| formula | space group | method | mean atomic volume [A^3/atom] |
|---|---|---|---|
| Sn2Sb2Te4S | P-3m1 | r2SCANh | 31.4 |
| AgZnInTe3 | Cc | r2SCAN+rVV10 | 31.6 |